First-principles data

r2SCAN+rVV10 gives ordered MgTe0.75Se0.25 (Pmm2, orthorhombic) (temperature: 300) a c-axis κ_lat at room temperature from first-principles Boltzmann transport (r²SCAN) of 9.51 W m-1 K-1.
r2SCAN+rVV10 predicts that CaTe (F-43m) has an enthalpy of formation of -1.60 eV per atom. As measured, CaTe (NaCl type, Fm-3m) has a formation enthalpy of -65 kcal/mol (298 K).
DFT (r2SCAN) gives Co1 F5 Sr1 (P2_1/c, monoclinic) a mass density of 4.37 g cm⁻³, an energy above the convex hull of competing phases of -20 meV per atom and an E_coh per atom of 4.64 eV per atom.
r2SCAN+U predicts that FePO4 (Cmcm) has a mass density of 3.85 g cm⁻³ and an energy above the convex hull of competing phases of -21 meV per atom. As measured, it has a density of 3.86 g/cm³ (ε, orthorhombic, CrVO4 type, 298 K, average of several determinations, X-ray crystal structure).
r2SCAN+rVV10 gives Mg1 N2 Zn2 (P-3m1, trigonal) a bulk modulus B of 148 GPa.
r2SCAN+U gives Mg2 O3 V1 (P-3m1, trigonal) a r2SCAN+U BTE phonon MFP at 50% thermal conductivity accumulation at room temperature of 27.3 nm and a four-phonon contribution to the total scattering of heat-carrying phonons at room temperature (r2SCAN+U) of 7.01 %.
HSE06, on the structure from r2SCAN+U predicts that Y3WO7 (Cmcm) has an ε_inf of 4.20.
DFT (r2SCAN) gives Hf2NbMn3 (Amm2) a modulus of rigidity of 65 GPa and a Young's modulus of elasticity of 161 GPa.
DFT (r2SCAN) gives the Al1 Cd1 Cu1 S3(011) surface (C222_1, orthorhombic) a surface energy σ of 0.56 J m-2.
HSE06 with spin-orbit coupling where it matters, at 300 K predicts that chalcopyrite ZnSiAs2 (I-42d) has a m*_DOS,e (HSE06) of 0.56 mₑ.
hybrid DFT (HSE06) gives Sr3GeBr2 (Immm) a calculated band gap Eg of 0.47 eV.
DFT (r2SCAN) predicts that LaPd4Te2 (P42/mnm) has a modulus of rigidity of 31 GPa and a Young's modulus of elasticity of 85 GPa.
DFT (r2SCAN) predicts that CaMn3Al9 (C2/m) has an average volume per atom of 16.0 Å³ per atom.
DFT (r2SCAN) gives the (20-1) surface of Al4TiO8 (C2/m) a surface energy σ of 1.05 J m-2.
r2SCAN+rVV10 predicts that ZnBe2Se3 (Cc) has a mass density of 4.74 g cm⁻³, an energy above the convex hull of competing phases of 12 meV per atom and an E_coh per atom of 3.82 eV per atom.
DFT (r2SCAN) gives La4 Sn1 Te3 (I4/mmm, tetragonal) a r2SCAN plasma frequency of 3.51 eV, a line resistivity at 8 nm linewidth and 300 K (square cross-section, r2SCAN) of 48.7 micro-ohm cm, a ρph(77 K) from Ziman's formula with r2SCAN of 5.66 micro-ohm cm, an electron mean free time in the Drude model at room temperature of 14.0 fs, a temperature coefficient of resistivity (TCR) due to electron-phonon scattering at room temperature, calculated with r2SCAN of 0.346 % per K and a resistivity ratio of the least conductive to the most conductive direction at the r2SCAN level of 1.09.